Calculated properties

the reaction Rh(EtCp)(cod)* → Rh(EtCp)* + cod* on Rh(211) precovered with 7.9 O per nm², 1.78 nm² cell, cod: 1,5-cyclooctadiene
functional: RPBE//rev-vdW-DF2
remark: the layer rearranges into a higher form than its reference, and a lower one may exist; the clean surface was searched harder than the layer; DFT didn't follow the whole path; it binds differently on the clean surface; the clean surface's value is doubtful
change in transition-state energy from the clean surface, with both energies relative to the gas: 1.69 eV

initially clean Al(111) with 10.9 F atoms added per nm², recoil ejection of F from the surface, kick along the outward normal to the F atom, which has 1 F-Al bond to the surface and is outermost, 0.83 nm² cell at 0 K
functional: r²SCAN molecular dynamics
remark: not checked against measurements
est. post-escape outward K.E. of F (recoil energy 8.906 eV): 1.00 eV
est. post-escape outward K.E. of F (recoil energy 10.15 eV): 2.28 eV

single interstitial Mo atom in a-Y2O3, mean over cells' lowest sites
functional: PBEsol on r²SCAN geometries
remark: not checked against measurements; a learned potential made the glass; an electronic state is unsure
(3+/2+) CTL above the VBM: 2.33 eV

adsorbed CH3NCCH2 → adsorbed CH2CNCH2 + adsorbed H on η2-CuAl(001) with Al/Cu termination, lattice axes labelled so that b < c < a
functional: optB88-vdW//rev-vdW-DF2
remark: not checked against measurements
reaction energy for separately adsorbed reactants and products: 0.55 eV

bixbyite In2O3 (Ia-3), Ga on In's site next to Ga on In's site, charge +1, spin 1/2, on the In site with 6 O at a mean 2.18 Å and the In site with 6 O at a mean 2.19 Å, about C1 symmetry, nucleus: In with 6 O at 2.12 to 2.31 Å, 2.31 Å from the atom with the most spin
functional: r²SCAN on HSE06 geometries
CQ(¹¹⁵In): 156 MHz
local spin population from Voronoi analysis: -0.005 electrons

monoclinic HfO2, (V_O + H_i) complex, on the O site with 3 Hf neighbours at a mean 2.08 Å, net spin 1 μB at charge +2 and 0 μB at charge +1, in a metastable form at charge +2
functional: DFT-HSE06
remark: one charge is never the lowest (negative U); the pair isn't bound at some charges; the host also self-traps holes; such barriers missed their lab check, and real ones can be far lower
classical hole capture barrier at charge +1 from the configuration coordinate diagram: 0.15 eV

alpha-Co, diffusion of the Pt_Co-V_Co complex, path: the lowest for long-range travel
functional: DFT-PBEsol
remark: a rival form or path lies close; the same calculation in RPBE missed its lab check
lowest principal value of the migration dipole tensor, P_saddle − ⟨P_ground⟩ with the ground state averaged over its orientations (positive when it dilates the lattice): -6.0 eV
ΔP2 (ΔP1 ≤ ΔP2 ≤ ΔP3), principal values of the saddle-point elastic dipole minus the orientation-averaged ground-state dipole, positive = expansive: -0.5 eV
largest principal value of the saddle-point elastic dipole tensor relative to the orientationally averaged ground-state dipole tensor (positive for lattice expansion): 9.0 eV

amorphous oxide with a metal composition of In:Ga:Zn = 3:1:1, O atom (bonded to 3 In; to 3 In and 1 Ga without the defect; 2.58 Å from the defect) at an O vacancy (charge +2; the missing O was bonded to 4 In; nearest metals In at 2.2 Å, In at 2.6 Å, In at 2.7 Å, In at 3.1 Å and In at 3.6 Å)
functional: HSE06 on r²SCAN geometries
remark: such values missed their lab check; a learned potential made the glass
oxygen-17 quadrupolar coupling C_Q: 5.54 MHz

reaction Ni(iPr-amd)2* → Ni(CH3CH(CH3)NC(CH2)NCH(CH3)CH3)(iPr-amd)* + H* on Ni/Si-terminated NiSi(111) precovered with 2.6 H per nm², 1.54 nm² cell, iPr-amd: N,N'-diisopropylacetamidinate
functional: harmonic transition-state theory on r²SCAN+rVV10//rev-vdW-DF2
remark: the same calculation in rev-vdW-DF2 missed its lab check on clean surfaces' barriers; the layer rearranges into a higher form than its reference, and a lower one may exist; the barrier may be far too high, as the path may not begin at the reactant's lowest pose; may be too fast, as any rise to the separated fragments isn't counted
200 °C forward rate constant, log10(k/s⁻¹): -4.3
300 °C forward rate constant, log10(k/s⁻¹): -1.3
400 °C forward rate constant, log10(k/s⁻¹): 0.8

a-InGaZnO4 obtained at a quenching rate of 3 K ps⁻¹, O atom (bonded to 1 In, 1 Ga and 2 Zn; 3.58 Å from the defect) at interstitial H (charge -1; as H on metal; nearest metals Zn at 1.6 Å, Ga at 1.7 Å, Zn at 3.0 Å, Ga at 3.2 Å and In at 3.3 Å)
functional: DFT-r2SCAN
remark: not checked against measurements; a learned potential made the glass; usually not the lowest form at this charge; without the cell's charged background, about 0.2 eV higher per unit of positive charge; with the core hole its sign may differ
initial-state O 1s binding energy relative to the average for oxygen in the defect-free film: 0.67 eV
initial-state O 1s core-level shift (CLS) from the same atom's binding energy in the pristine structure: 0.32 eV

gas-phase oxidative addition Ru(CH3)Cp(CO) + CH3OH → RuH(CH3O)(CH3)Cp(CO)
functional: ωB97M-V//ωB97X-D3(BJ)
κ_Eckart (highest TS, 100 °C): 1.9
κ_Eckart (highest TS, 200 °C): 1.5
κ_Eckart (highest TS, 300 °C): 1.3
κ_Eckart (highest TS, 400 °C): 1.2

amorphous InZnO_x (In/Zn = 1/1), Zn atom (bonded to 4 O; 3.74 Å from the defect) at an O vacancy holding two H (charge 0; as two H on metals; the missing O was bonded to 3 In and 1 Zn; nearest metals Zn at 1.9 Å, In at 2.1 Å, In at 2.2 Å, In at 2.8 Å and In at 3.0 Å)
functional: LAK on r²SCAN geometries
remark: such values missed their lab check; a learned potential made the glass
zinc-67 quadrupolar coupling C_Q: 28.2 MHz

alpha-quartz SiO2, B_i, net spin 0 μB at charge -1 and 1 μB at charge -2, in a metastable form at charge -2
functional: DD-r²SCAN
generalized coordinate change ΔQ, charge states -1/-2: 3.60 amu^½ Å
largest atom displacement on changing charge state, -1/-2: 0.49 Å

amorphous oxide with a metal composition of In:Ga:Zn = 1:4:1, Ga atom (bonded to 4 O; 3.56 Å from the defect) at an O vacancy (charge +2; the missing O was bonded to 3 In and 1 Ga; nearest metals In at 2.4 Å, In at 2.5 Å, In at 2.5 Å, Ga at 2.5 Å and Ga at 3.2 Å)
functional: LAK on r²SCAN geometries
remark: such values missed their lab check; a learned potential made the glass; includes a lasting rearrangement of the glass; the sign means little, as η is near 1
nuclear quadrupole coupling constant C_Q of ⁷¹Ga: -18.2 MHz

β-Si3N4 (P63/m), interstitial Pt, neutral
functional: r²SCAN + T-matrix
remark: not checked against measurements; the change in the bonds probably reaches beyond the atoms calculated; this method makes the pure crystal's conductivity far too high
minimum resonant phonon-scattering frequency, sharp or broad, from the phase shifts δ(ω): 1.4 THz

gaseous BCl2(hmds), name: (bis(trimethylsilyl)amino)dichloroborane
functional: ωB97M-V without VV10//ωB97X-D3(BJ)
remark: not checked against measurements
isotropic static electronic polarizability: 25.0 Å³

rock-salt PbSe, W_i
functional: DFT-HSE06
remark: this charge state isn't settled
shortest W–Se bond length, q = +4: 2.44 Å
shortest W–Se bond length, q = +3: 2.44 Å

rutile TiO2, Mo_i
functional: DFT-HSE06
remark: a lower state may be missing; less sure for a partly filled d or f shell; a charge may not be stable; the host's gap is unsure; the guest may have taken a host atom's site; this method missed its lab check
(5+/4+) CTL above the VBM: 2.58 eV
(5+/4+) CTL below the CBM: 0.84 eV
(4+/3+) CTL above the VBM: 2.77 eV
(4+/3+) CTL below the CBM: 0.65 eV

interstitial germanium near the interface of a HfO2/SiO2 stack on Si0.75Ge0.25(001) strained to the Si lattice, 7.0 Å into the Si0.75Ge0.25 from interface 4, the lower (001) face of Si0.75Ge0.25 against SiO2, bonded to 2 Ge + 4 Si at charge +2, bonded to 3 Si at charge -2
functional: DFT-HSE06
remark: one site in one model; shallow levels aren't counted
energetically favoured charge state with EF at the top of the Si0.75Ge0.25 valence band: 2 e
stable charge state at the CBM of Si0.75Ge0.25: -1 e

single S atom inserted into amorphous TiSi, in one cell, at the most stable site, with nearby atoms Ti 2.28, Ti 2.30, Ti 2.38, Ti 2.50, Ti 2.54, Ti 2.69, Ti 2.72 Å away, without zero-point energy
functional: PBEsol on rescaled r²SCAN geometries
remark: not checked against measurements; a site's energy may be too low, if the glass itself settled; a most stable site has a host atom moved to another place, and a lower one may have been missed; a learned potential made the glass
dissolution energy per atom from gaseous triplet S2 at the most stable site: -2.69 eV

gas-phase ligand exchange Mo((CH3)3CN)2(N(CH3)2)2 + SiH2Cl2 → Mo((CH3)3CN)2(N(CH3)2)Cl + SiH2ClN(CH3)2
functional: transition-state theory with Eckart tunneling on ωB97M-V//ωB97X-D3(BJ)
remark: not checked against measurements; overstated, as the saddle lies below the reactants
log10 of the ratio of reaction rate to collision rate at 100 °C in the high-pressure limit: -8.2
log10 of the ratio of reaction rate to collision rate at 200 °C in the high-pressure limit: -8.2
log10 of the ratio of reaction rate to collision rate at 300 °C in the high-pressure limit: -8.2
log10 of the ratio of reaction rate to collision rate at 400 °C in the high-pressure limit: -8.1

zinc-blende InP (F-43m), N on P's site next to Si on In's site, charge +1, C3v symmetry, local vibrational mode: the 5th highest of 6, in a phonon gap
functional: DFT-r2SCAN
fractional contribution to the mode's kinetic energy from the smaller contributor of 2 indium atoms 2.42 Å from the defect's nitrogen: 0.02
vibration angle of the defect's Si atom from a ⟨111⟩ direction: 6 degrees

P6_3mc GaN with a substitutional Cl_N concentration of 6.1×10²⁰ cm⁻³ (1.39% of N sites), periodic array of neutral dopants, at the undoped r2SCAN lattice, no spin-orbit coupling
functional: TASK on r²SCAN geometries
remark: the same calculation in HSE06 missed its lab check
computed Eg(doped) − Eg(undoped), taken between host-like band edges: -0.051 eV

Hf1 O4 Si1 (I41/amd), (Y_Hf + V_O) complex, in its lowest form at each charge
functional: DD-r²SCAN
remark: not checked against measurements
(+/-) CTL above the VBM: 4.40 eV
pressure derivative of the (+1/-1) level position above the valence-band maximum: -10 meV/GPa
d[EC − ε(+1/-1)]/dP: 34 meV/GPa

gaseous Cu(dmap), name: (1-dimethylamino-2-propoxo)copper
functional: G0W0@ωB97X-D3(BJ)//ωB97X-D3(BJ)
remark: not checked against measurements
binding energy of the occupied level numbered 7 from the HOMO, degenerate sets counted once: 11.0 eV
binding energy of the occupied level numbered 8 from the HOMO, degenerate sets counted once: 12.0 eV
binding energy of the occupied level numbered 9 from the HOMO, degenerate sets counted once: 12.3 eV
binding energy of the occupied level numbered 10 from the HOMO, degenerate sets counted once: 13.1 eV
binding energy of the occupied level numbered 11 from the HOMO, degenerate sets counted once: 14.0 eV
binding energy of the occupied level numbered 12 from the HOMO, degenerate sets counted once: 14.2 eV

Y2O3 (Ia-3), bixbyite-type structure, in tension along [110], other stresses relaxed
functional: DFT-r2SCAN
bond distance r_Y–O (bond with the largest elongation, ε_tensile = 12.5%): 2.500 Å
bond distance r_Y–O (bond with the largest elongation, ε_tensile = 15%): 2.593 Å
bond distance r_Y–O (bond with the largest elongation, ε_tensile = 17.5%): 2.784 Å
bond distance r_Y–O (bond with the largest elongation, ε_tensile = 20%): 2.999 Å

amorphous InZnO_x (In/Zn = 1/3), O atom (bonded to 3 Zn at 1.90 to 1.96 Å), defect-free, quenched sample 6
functional: r²SCAN with semicore states
remark: such values missed their lab check; a learned potential made the glass
oxygen-17 quadrupolar coupling C_Q: -1.90 MHz

the reaction Hf(HBr)(NH)Br* → Hf(NH)Br* + HBr* on Hf/N-terminated HfN(100)
functional: rev-vdW-DF2
remark: freeing the products takes more than this barrier; a reactant or product has no intact minimum; further bonds break past the saddle
dTS(Hf-Br), breaking bond: 3.75 Å
magnitude of the TS imaginary frequency with the slab atoms held fixed: 22 1/cm
total net Bader charge of the adsorbed species in the TS geometry: -0.59 e
ZPE(TS) − ZPE(reactant state): -0.02 eV

rhombohedral Bi2Te3 (R-3m), vanadium (V, which isn't a vacancy) on Bi's site
functional: r²SCAN+rVV10
no. of unpaired electrons for defect charge 0: 2
no. of unpaired electrons for defect charge -1: 3
V site-projected magnetic moment inside the PAW augmentation sphere, defect charge 0: 2.10 Bohr magnetons
V site-projected magnetic moment inside the PAW augmentation sphere, defect charge -1: 2.56 Bohr magnetons

hexagonal GaN, (Be_Ga + Si_Ga) complex, charge 0, Cs symmetry, local vibrational mode: the 2nd highest of 9, mainly a stretch of N-Si
functional: RPBE at r²SCAN's lattice
remark: may lie within the host's longitudinal optical band
harmonic frequency: 766 1/cm

[Hf(C6H12NO3)(OH)(H2O)2] in aqueous solution, capped octahedral, singlet, ligand bound by 3 alcohol O and 1 amine N; ligand, in any protonation state: triethanolamine
functional: B3LYP-D4/C-PCM with no outer waters
shortest bond length from Hf to the ligand's alcohol O: 2.039 Å
longest bond length from Hf to the ligand's alcohol O: 2.077 Å
hafnium–amine nitrogen bond length: 2.509 Å
bond distance between hafnium and the hydroxyl oxygen: 2.101 Å
d_min(Hf–OH2): 2.384 Å
maximum Hf–O distance to coordinated water: 2.403 Å

amorphous InGaO_x (In/Ga = 2/1), In atom (bonded to 6 O; 2.32 Å from the defect) at interstitial H (charge +1; as a hydroxyl; nearest metals In at 2.3 Å, In at 2.6 Å, In at 2.7 Å, In at 2.7 Å and Ga at 3.0 Å)
functional: DFT-r2SCAN
remark: not checked against measurements; a learned potential made the glass; without the cell's charged background, about 0.2 eV higher per unit of positive charge; with the core hole its sign may differ
initial-state In 1s binding energy relative to the average for indium in the defect-free film: -0.20 eV
initial-state In 1s core-level shift (CLS) from the same atom's binding energy in the pristine structure: 0.32 eV